Simulation summary

TiNb5C5 (C2/m, #12) by DFT-r2SCAN => elongation ratio of the Wulff shape 1.02, flatness of the Wulff polyhedron 1.06, dominant facet family's share of the equilibrium crystal shape (ECS) area 34.8 %, Wulff-averaged surface energy 1.88 J/m², formation energy ΔE_f for a 5 nm crystallite -0.510 eV per atom, Wulff shape sphericity Ψ 0.81
Mg3Pd4Si (I4/mmm, #139) by r2SCAN+rVV10 => elongation ratio of the Wulff shape 1.02, flatness of the Wulff polyhedron 1, Wulff-averaged surface energy 1.37 J/m², formation energy ΔE_f for a 5 nm crystallite -0.506 eV per atom, Wulff shape sphericity Ψ 0.93
YCo4B (P6/mmm, #191) by DFT-r2SCAN => elongation ratio of the Wulff shape 1.03, flatness of the Wulff polyhedron 1, dominant facet family's share of the equilibrium crystal shape (ECS) area 45 %, Wulff-averaged surface energy 2.14 J/m², formation energy ΔE_f for a 5 nm crystallite -0.008 eV per atom, Wulff shape sphericity Ψ 0.97
Ti5TaCo4 (P4/mmm, #123) by DFT-r2SCAN => elongation ratio of the Wulff shape 1, flatness of the Wulff polyhedron 1.06, Wulff-averaged surface energy 2.30 J/m², formation energy ΔE_f for a 5 nm crystallite -0.048 eV per atom, Wulff shape sphericity Ψ 0.93
SrZrO3 (Pnma, #62) by DFT-r2SCAN => elongation ratio of the Wulff shape 1.02, flatness of the Wulff polyhedron 1, dominant facet family's share of the equilibrium crystal shape (ECS) area 39.8 %, Wulff-averaged surface energy 1.30 J/m², formation energy ΔE_f for a 5 nm crystallite -3.448 eV per atom, Wulff shape sphericity Ψ 0.94
Zr5C3As2 (R-3m) by DFT-r2SCAN => elongation ratio of the Wulff shape 1.3, flatness of the Wulff polyhedron 1, dominant facet family's share of the equilibrium crystal shape (ECS) area 50 %, Wulff-averaged surface energy 1.659 J/m², formation energy ΔE_f for a 5 nm crystallite -0.903 eV per atom, Wulff shape sphericity Ψ 0.91
La3Si4 (Immm, #71) by DFT-r2SCAN => elongation ratio of the Wulff shape 1.26, flatness of the Wulff polyhedron 1.1, dominant facet family's share of the equilibrium crystal shape (ECS) area 48 %, Wulff-averaged surface energy 0.82 J/m², formation energy ΔE_f for a 5 nm crystallite -0.618 eV per atom, Wulff shape sphericity Ψ 0.90
FeCo4Ni7 (P-1, #2) by DFT-r2SCAN => elongation ratio of the Wulff shape 1.01, flatness of the Wulff polyhedron 1.02, Wulff-averaged surface energy 2.32 J/m², formation energy ΔE_f for a 5 nm crystallite 0.174 eV per atom, Wulff shape sphericity Ψ 0.92
PtGaGe (F-43m) by DFT-r2SCAN => elongation ratio of the Wulff shape 1, flatness of the Wulff polyhedron 1, Wulff-averaged surface energy 0.89 J/m², formation energy ΔE_f for a 5 nm crystallite -0.351 eV per atom
CuCdF4 (I4/mcm, #140) by DFT-r2SCAN => elongation ratio of the Wulff shape 1.4, flatness of the Wulff polyhedron 1, dominant facet family's share of the equilibrium crystal shape (ECS) area 46 %, Wulff-averaged surface energy 0.62 J/m², formation energy ΔE_f for a 5 nm crystallite -2.114 eV per atom, Wulff shape sphericity Ψ 0.91
SrNi3 (P63/mmc) by DFT-r2SCAN => elongation ratio of the Wulff shape 1, flatness of the Wulff polyhedron 1.22, dominant facet family's share of the equilibrium crystal shape (ECS) area 37 %, Wulff-averaged surface energy 1.29 J/m², formation energy ΔE_f for a 5 nm crystallite 0.178 eV per atom, Wulff shape sphericity Ψ 0.95
hexagonal perovskite Ba5Ta4O15 by DFT-r2SCAN => elongation ratio of the Wulff shape 1, flatness of the Wulff polyhedron 1.34, Wulff-averaged surface energy 0.92 J/m², formation energy ΔE_f for a 5 nm crystallite -3.209 eV per atom, Wulff shape sphericity Ψ 0.93
BiIn2Te4 (I4/m) by r2SCAN+rVV10 (remark: with most of the surface rearranged) => elongation ratio of the Wulff shape 1.256, flatness of the Wulff polyhedron 1, Wulff-averaged surface energy 0.34 J/m², formation energy ΔE_f for a 5 nm crystallite -0.200 eV per atom, Wulff shape sphericity Ψ 0.94
LuAg2 (I4/mmm, #139) by r2SCAN+rVV10 => elongation ratio of the Wulff shape 1.11, flatness of the Wulff polyhedron 1, dominant facet family's share of the equilibrium crystal shape (ECS) area 25 %, Wulff-averaged surface energy 1.541 J/m², formation energy ΔE_f for a 5 nm crystallite -0.077 eV per atom, Wulff shape sphericity Ψ 0.95
Fe13Ir3 (P4/mmm, #123) by DFT-r2SCAN => elongation ratio of the Wulff shape 1.004, flatness of the Wulff polyhedron 1, Wulff-averaged surface energy 2.62 J/m², formation energy ΔE_f for a 5 nm crystallite 0.118 eV per atom, Wulff shape sphericity Ψ 0.98
U3Sb4 (I-43d, #220) by r2SCAN+rVV10 => elongation ratio of the Wulff shape 1, flatness of the Wulff polyhedron 1, Wulff-averaged surface energy 1.07 J/m², formation energy ΔE_f for a 5 nm crystallite -0.363 eV per atom, Wulff shape sphericity Ψ 0.98, area fraction of {100} facets in the Wulff shape 1.3 %
ZrTe (P-6m2, #187) by DFT-r2SCAN (remark: with most of the surface rearranged) => elongation ratio of the Wulff shape 1.42, flatness of the Wulff polyhedron 1, dominant facet family's share of the equilibrium crystal shape (ECS) area 70 %, Wulff-averaged surface energy 1.009 J/m², formation energy ΔE_f for a 5 nm crystallite -0.847 eV per atom, Wulff shape sphericity Ψ 0.95
Ba5Zn6 (Cmmm, #65) by r2SCAN+rVV10 => elongation ratio of the Wulff shape 1.05, flatness of the Wulff polyhedron 1.33, dominant facet family's share of the equilibrium crystal shape (ECS) area 37 %, Wulff-averaged surface energy 0.54 J/m², formation energy ΔE_f for a 5 nm crystallite -0.018 eV per atom, Wulff shape sphericity Ψ 0.91
CrB-type NbB by DFT-r2SCAN => elongation ratio of the Wulff shape 1.02, flatness of the Wulff polyhedron 1.06, dominant facet family's share of the equilibrium crystal shape (ECS) area 39 %, Wulff-averaged surface energy 3.31 J/m², formation energy ΔE_f for a 5 nm crystallite -0.552 eV per atom, Wulff shape sphericity Ψ 0.95
CrPt8 (I4/mmm, #139) by DFT-r2SCAN => elongation ratio of the Wulff shape 1.08, flatness of the Wulff polyhedron 1, dominant facet family's share of the equilibrium crystal shape (ECS) area 57.6 %, Wulff-averaged surface energy 1.84 J/m², formation energy ΔE_f for a 5 nm crystallite 0.053 eV per atom, Wulff shape sphericity Ψ 0.93
MgSn2Sb2 (Cmc21) by r2SCAN+rVV10 => elongation ratio of the Wulff shape 1.09, flatness of the Wulff polyhedron 1.227, dominant facet family's share of the equilibrium crystal shape (ECS) area 18 %, Wulff-averaged surface energy 0.43 J/m², formation energy ΔE_f for a 5 nm crystallite 0.066 eV per atom, Wulff shape sphericity Ψ 0.95
Ba2IrO5 (Pnma) by DFT-r2SCAN => elongation ratio of the Wulff shape 1.64, flatness of the Wulff polyhedron 1.247, dominant facet family's share of the equilibrium crystal shape (ECS) area 38 %, Wulff-averaged surface energy 0.65 J/m², formation energy ΔE_f for a 5 nm crystallite -1.983 eV per atom, Wulff shape sphericity Ψ 0.88
Sc3In2Ga (P4/mmm) by DFT-r2SCAN => elongation ratio of the Wulff shape 1.18, flatness of the Wulff polyhedron 1, Wulff-averaged surface energy 1.13 J/m², formation energy ΔE_f for a 5 nm crystallite -0.384 eV per atom, Wulff shape sphericity Ψ 0.91
Mg2CdO3 (P-3m1, #164) by DFT-r2SCAN => elongation ratio of the Wulff shape 1.021, flatness of the Wulff polyhedron 1, dominant facet family's share of the equilibrium crystal shape (ECS) area 100 %, Wulff-averaged surface energy 0.89 J/m², formation energy ΔE_f for a 5 nm crystallite -2.277 eV per atom, Wulff shape sphericity Ψ 0.81